First-principles data

MgTaCo2 (P4/mmm), +1.6% biaxial strain in the (001) plane / HSE06 (remark: doubtful; without LO-TO splitting) / highest zone-center phonon frequency 270 cm⁻¹
LaAgMo2O8 (I-4), +3% biaxial strain in the (001) plane, other dimensions held / GGA-PBEsol (remark: without LO-TO splitting) / highest zone-center phonon frequency 872 cm⁻¹
ZnScInSSe3 (No. 1) / GGA-PBEsol (remark: without LO-TO splitting) / highest zone-center phonon frequency 341 cm⁻¹
AgSbSe (No. 12), lattice fixed to that of AgSbTe / PET-OMat-S (machine-learned potential) (remark: doubtful: a control may not isolate what it is meant to, or may not be quite as described; without LO-TO splitting) / highest zone-center phonon frequency 172 cm⁻¹
Pd2PtIn3 (No. 164) / GGA-PBEsol (remark: without LO-TO splitting) / highest zone-center phonon frequency 153 cm⁻¹
Nb5Hf (No. 12), under uniaxial strain of -1.5% in the [100] direction, other dimensions fixed / GGA-PBEsol (remark: without LO-TO splitting) / highest zone-center phonon frequency 204 cm⁻¹
RuCoAl (No. 63), +0.8% (001) biaxial strain / GGA-PBEsol (remark: without LO-TO splitting) / highest zone-center phonon frequency 417 cm⁻¹
YIrAl2 (No. 63) / r²SCAN (remark: without LO-TO splitting) / highest zone-center phonon frequency 357 cm⁻¹